Calculated properties

α-cristobalite SiO2(101) with 4.9 single silanols per nm², reaction O-Si(SiCl3)Cl2* + H2O → O-Si(SiCl3)Cl(OH)* + HCl (co-reactant's ligand exchange; following O-H* + Si2Cl6 → O-Si(SiCl3)Cl2* + HCl; the grafted Si is bonded to one O of the surface; SiCl3 = trichlorosilyl), 1.63 nm² cell; RPBE//r2SCAN+rVV10 (remark: r2SCAN+rVV10 missed its lab check on barriers); transition-state energy relative to the adsorbed state 0.47 eV; E_TS relative to separated reactants 0.28 eV; reverse barrier from the adsorbed products 0.59 eV
H/Si(110) surface, H-covered everywhere but the reaction site, reaction SiH3Cl(g) → SiH3* + Cl* (dissociative adsorption) at two top atoms that surface each other across a trough (bare Si and bare Si), 1.25 nm² cell; RPBE//r2SCAN+rVV10 (remark: r2SCAN+rVV10 missed its lab check on barriers); transition-state energy relative to the adsorbed state 0.59 eV; E_TS relative to separated reactants 0.74 eV; backward reaction barrier 2.37 eV; effective energy barrier (largest climb from any state to any later state on the path) 0.74 eV
Si(001)-(2×1) with all other surface sites capped by H, reaction SbH3(g) → SbH2* + H* (dissociative adsorption) at the two atoms of one dimer (bare Ge and bare Ge), 2.36 nm² cell; rev-vdW-DF2//r2SCAN+rVV10 (remark: r2SCAN+rVV10 missed its lab check on barriers); transition-state energy relative to the adsorbed state 0.46 eV; E_TS relative to separated reactants -0.20 eV; backward reaction barrier 1.72 eV